According to DFT-r2SCAN, the (312) face of AlRu₄Ti₂Si (No. 123) has a work function φ of 4.11 eV.

According to DFT-HSE06, yttrium orthoaluminate (YAlO₃) (No. 185) has a calculated electronic band gap of 5.69 eV.

At the DFT-r2SCAN level, TlPdSe2 (Cmcm) shows a magnetization M of 0.00 μB/atom.

According to r²SCAN+rVV10, cesium tetrabromothallate(III) (CsTlBr₄) (No. 14) has a bulk modulus B0 of 12 GPa.

At the r²SCAN+D4 level, Hf₃Te₂ (No. 139) shows a ΔHf of -0.70 eV per atom.

According to DFT-r2SCAN, the (0001) surface of LiTaN2 (R-3m) has an ionization potential (IP) of 3.25 eV.

At the r²SCAN+rVV10 level, CsRbBa3RhTa3O13 (Cmcm) shows a ρ of 7.69 g/cm^3, an energy relative to competing phases of 5 meV atom⁻¹ and a cohesive energy Ec of 6.39 eV per atom.

According to r²SCAN+U, W₁₂CrIn₁₁O₄₈ (No. 69) has a bulk modulus B0 of 216 GPa.

At the DFT-r2SCAN level, the (112̄1) face of barium zinc orthosilicate (BaZnSiO₄) (No. 173) (remark: perhaps lowered by a distortion) shows a surface energy σ of 1.13 J/m^2.

According to DFT-r2SCAN, CoRe₃ (No. 166) has a max. atomic moment of 0.74 μ_B, a saturation magnetic polarisation Js of 0.12 T, an absolute value of the spin polarization at EF of 40 % and an energetic preference for ferromagnetism over the lowest-lying alternative ordering of 11 meV per magnetic atom.

At the derived from a search for surface states (r²SCAN) level, AlCuTeS (No. 24) shows a surface-to-bulk band gap ratio (semilocal DFT) of 100 %.

According to DFT-r2SCAN, Ba₈Cd₈O₁₇ (No. 1) (spin-unpolarized) has a ΔHf of -1.98 eV per atom.